Calculated properties

[r²SCAN+rVV10] isolated slab with 6 metal-atom layers built from bulk P42/nmc HfO2 in the (101) orientation, indexed on a 3.6 × 3.6 × 5.2 Å cell, 1×2 cell, bare, doped with 2 La for Hf and 1 O vacancy per 89 Å² cell, dopants in the outermost cation layer (remark: not checked against measurements; the doped film is only metastable): solution energy (hexagonal La2O3 consumed, monoclinic HfO2 formed) = -1.696 eV per La, change in vacuum-level offset upon doping (face nearer the dopants minus far face) = -0.62 eV
[PBEsol on r²SCAN+rVV10 geometries] freestanding (100)-oriented Hf0.5Zr0.5O2 thin film 6 cation layers thick, cut from the ferroelectric orthorhombic Pca2_1 phase, polar axis c, Hf and Zr in alternate planes, 1×2 cell, bare, doped with 2 La for Hf and 1 O vacancy per 51 Å² cell, dopants in the second cation layer at the face with the lower vacuum level before doping (remark: not checked against measurements): solution energy (hexagonal La2O3 consumed, monoclinic HfO2 formed) = 0.617 eV per La, change with doping in E_vac(high) − E_vac(low), with high and low denoting the faces as ranked before doping = 0.82 eV